First-principles data

Ca₄TeSe₃ in R3̄m; LDA; formation energy -2.00 eV per atom
Sc₃AlO₆ in R3̄; r²SCAN+D3(BJ); formation energy -3.78 eV per atom
InAlGa₃PAs₄ in Cm; PBEsol; formation energy -0.32 eV per atom
TaW3 in P4/mmm; AM05+SOC (remark: doubtful: it includes the strain energy of another functional's geometry); formation energy -0.07 eV per atom
C₂HgN₂S₂ in P2₁/c; r²SCAN (remark: doubtful: it includes the strain energy of another functional's geometry); formation energy 0.26 eV per atom [expt.: C2HgN2S2 (thiocyanate, C2/m): formation enthalpy = 48 kcal/mol (single crystal)]
Cu₂Au₂Ag in C2/c; AM05 (remark: doubtful: it includes the strain energy of another functional's geometry); formation energy -0.01 eV per atom
Ta₆PtAg in Pm3̄; HSE06 (remark: doubtful: it includes the strain energy of another functional's geometry); formation energy -0.12 eV per atom
In2SnO5 in Cmcm; LDA (remark: doubtful: it includes the strain energy of another functional's geometry); formation energy -1.94 eV per atom
CaLaRh₂ in Fm3̄m; optB88-vdW; formation energy -0.62 eV per atom
zinc metasilicate ilmenite; r²SCAN+D3(BJ)-ATM (remark: doubtful: it includes the strain energy of another functional's geometry); formation energy -2.41 eV per atom [expt.: ZnSiO3 (phase not stated): formation enthalpy = -294.6 kcal/mol (298 K)]
GaAlBiSb in Cc; PBEsol; formation energy -0.01 eV per atom
Sc₂InGaN₄ in Cmmm; PBEsol; formation energy -0.99 eV per atom